DFT results

[LDA on r2SCAN+rVV10 geometries] bulk zinc blende (F-43m) GaN (remark: not checked against measurements): E − E_bulk(wurtzite, P63mc) = 11.4 meV per cation